| compound | space group | system | functional | lattice contribution to the thermal conductivity along a within one grain of size 100 nm [W/m·K] | lattice thermal conductivity κL of an individual 100 nm crystallite along the b axis [W/m·K] | κL ∥ c (within one 100 nm grain) [W/m·K] |
|---|---|---|---|---|---|---|
| triclinic Dy2Zn(SO4)2(TeO3)2 | P-1 | evaluated at temperature T = 300 K | r2SCAN meta-GGA | 2.1 | 1.4 | 1.4 |
| monoclinic strontium hypophosphite | C2/c | evaluated at temperature T = 300 K | r2SCAN+rVV10 | 0.76 | 3.4 | 3.4 |